Crystal	Case	Functional	Remark	Result
Ru(0001) with adsorbed CH₃ and no other surface species or termination layer	associative (non-dissociative) adsorption at 0.99 nm⁻²	r2SCAN+rVV10	-	net Bader charge on the adsorbate -0.32 e; work function change on adsorption -0.38 eV; magnitude of the adsorbate's Hirshfeld spin moment 0.00 μB
CH₃C(C)O/Cu(111)	-	rev-vdW-DF2	-	net Bader charge on the adsorbate -0.78 e; work function change on adsorption (one adsorbate per 0.9 nm²) -0.32 eV; highest harmonic wavenumber of the adsorbate 3051 cm-1
adsorbed CO on β-Ga₂O₃(010) after fluorination to 2.9 terminal plus 8.7 bridging F per nm²	associative (non-dissociative) adsorption at 0.73 nm⁻²	r2SCAN+rVV10	the surface is metastable, as it has a lower form	net Bader charge on the adsorbate 0.12 e; vacuum level shift on adsorption -0.39 eV
CH₃N(CH)CH₂CH(CH₃)O/Ni(111)	-	rev-vdW-DF2	-	net Bader charge on the adsorbate -0.66 e; work function change on adsorption (one adsorbate per 0.85 nm²) -1.82 eV; highest harmonic wavenumber of the adsorbate 3031 cm-1
TiCl adsorbed on TiN(100) exposing both N and Ti atoms	-	rev-vdW-DF2	-	net Bader charge on the adsorbate 0.14 e; work function change on adsorption (one adsorbate per 1.07 nm²) 0.42 eV; highest harmonic wavenumber of the adsorbate 360 cm-1
pyridine adsorbed on α-cristobalite SiO2(101) with 4.9 Si-CH3 per nm²	coverage 0.61 per nm², intact	r2SCAN+rVV10	-	net Bader charge on the adsorbate 0.01 e; vacuum level shift on adsorption -0.24 eV
InEt3 adsorbed on hydroxylated α-Al2O3(0001), with 15.3 bridging OH per nm²	associative (non-dissociative) adsorption at 0.73 nm⁻²	r2SCAN+rVV10	-	net Bader charge on the adsorbate -0.04 e; vacuum level shift on adsorption 0.48 eV
adsorbed N₂O on Si(110):H with every surface Si site bearing one H	associative (non-dissociative) adsorption at 0.80 nm⁻²	r2SCAN+rVV10	at best metastable, as a reacted form is lower in r2SCAN+rVV10	net Bader charge on the adsorbate -0.02 e; vacuum level shift on adsorption -0.02 eV